| compound | case | theory | remark | log10 of an upper bound on the high-pressure rate constant in s⁻¹ (200 °C) | log10 of an upper bound on the high-pressure rate constant in s⁻¹ (300 °C) | log10 of an upper bound on the high-pressure rate constant in s⁻¹ (400 °C) |
|---|---|---|---|---|---|---|
| gas-phase reaction SiMe2(OMe)2 → SiMe(OMe)2 + Me | - | a collision-limit estimate on r²SCAN-D4//PBE0-D3(BJ) | not checked against measurements | -22.0 | -14.9 | -9.9 |
| gas-phase reaction TiF4 → TiF3 + F | - | a collision-limit estimate on PBE0-D3(BJ) | not checked against measurements | -42.0 | -31.6 | -24.3 |
| gas-phase reaction Ge(tBu)4 → Ge(tBu)3 + tBu | - | a collision-limit estimate on r²SCAN-D4//PBE0-D3(BJ) | not checked against measurements | -1.6 | 2.5 | 5.4 |
| gas-phase reaction TaHF4 → TaHF3 + F | - | a collision-limit estimate on r²SCAN-D4//PBE0-D3(BJ) | not checked against measurements | -47.6 | -36.1 | -28.1 |
| gas-phase reaction La(OH)3 → La(OH)2 + OH | - | a collision-limit estimate on PBE0-D3(BJ) | not checked against measurements | -36.5 | -27.1 | -20.5 |
| gas-phase reaction BMeF2 → BF2 + Me | - | a collision-limit estimate on CCSD(T)//PBE0-D3(BJ) | not checked against measurements | -32.2 | -23.4 | -17.2 |
| the gas-phase reaction In(Me-amd)3 → In(Me-amd)2 + Me-amd | Me-amd: N,N'-dimethylacetamidinato | a collision-limit estimate on ωB97M(2)//PBE0-D3(BJ) | not checked against measurements | -16.4 | -9.9 | -5.4 |
| the gas-phase reaction CBr2 → CBr + Br | - | a collision-limit estimate on PBE0-D3(BJ) | not checked against measurements | -13.3 | -8.2 | -4.6 |